a regular O atom (as a self-trapping site) near the interface of SiO2 on Si3N4, 1.7 Å into the amorphous SiO2 from interface 2, at a site bonded to 2 Si; HISS (remark: one site in one model; shallow levels aren't counted); charge state stable throughout the band gap of amorphous Si$_3$N$_4$ 0.00 e
gas-phase dissociative electron attachment e⁻ + AlMe(NH2) → Al(NH2) + CH3⁻; ωB97M-V//ωB97X-D3(BJ) (remark: not checked against measurements); thermochemical threshold at 0 K 1.47 eV
SiHCl* → SiH* + Cl* on C49 TiSi$_2$(021) (Si-terminated, a < c < b setting); rev-vdW-DF2 (remark: not checked against measurements); ΔE$_{rxn}$ (species adsorbed separately) -0.67 eV
copper (Fm$\bar{3}$m, cubic), step running along the [1$\bar{1}$2] direction on the (110) facet, unreconstructed monatomic step, vicinal (11 9 $\bar{1}$) surface, terrace width 10.3 Å, Cu atom with coordination number 10 (cutoff 3.03 Å); DFT-PBEsol; atomic shift from the bulk-truncated position perpendicular to the vicinal plane (positive toward the vacuum) 0.01 angstrom; mean bond-length relaxation (d − d$_{bulk}$)/d$_{bulk}$ -0.5 %; centre of gravity of the occupied d states referenced to the Fermi energy -2.70 eV
non-crystalline SiO$_2$ with 4.1 surface OH groups per square nanometer, bis(cyclopentadienyl)cobalt adsorbed on a full inhibitor layer of (dimethylamino)trimethylsilane (bound by SiMe3(NMe2) + H* → SiC3H9* + C2H7N; 2.8 per nm²), 1.45 nm² supercell; transition-state theory on optB88-vdW//r2SCAN+rVV10 (remark: not checked against measurements; one patch of a glass that a learned potential made; the slab has a lower form; with estimated vibrations); E$_a$(molecular desorption, 250 °C) in the Arrhenius rate law 0.60 eV; log10 of the molecular desorption rate constant in s⁻¹ at 150 °C 9.0; log10 of the molecular desorption rate constant in s⁻¹ at 250 °C 10.4; log10 of the molecular desorption rate constant in s⁻¹ at 350 °C 11.3
normal Al-O bond near the interface of amorphous Al$_2$O$_3$ on bixbyite In$_2$O$_3$(001), 2.8 Å into the amorphous Al2O3 from interface 1, total charge 0, reaction: Al-O + H2 → Al-H + H-O; r2SCAN+rVV10 (remark: one path at one site in one model; the bonds that change differ from those named; not checked against measurements); ΔE‡ (forward) 0.83 eV; backward barrier 0.62 eV; ΔE = E$_{final}$ − E$_{initial}$ 0.21 eV
initially bare NiAl(110), after adsorbing 4.3 O per nm², removal of one surface atom as AlO(g), 0.92 nm² cell; r2SCAN+rVV10 (remark: not checked against measurements; an upper bound); minimum removal energy over the sites sampled, any ligands coming from the surface 7.67 eV
hydroxylated WZ ZnO(10$\bar{1}$0) (per nm²: 3.0 terminal OH, 3.0 μ-OH, 3.0 H$_2$O), band of the Zn-O stretch of OH2 bonded to Zn (mixed with the skeletal bend at Zn bonded to four O; 4 modes per cell), cell area 1.3 nm²; rev-vdW-DF2; average bond length for the stretching mode 2.036 angstrom